Computed values

Ca2MgNBi (P4/mmm), on the lattice of Ca2MgNSb by LDA+SOC -> theoretical VBM–CBM gap 0.00 eV
LaPt2ZnSi2 (P-3m1, No. 164) by OFR2 (remark: doubtful: it includes the strain energy of another functional's geometry) -> ΔHf -0.85 eV atom⁻¹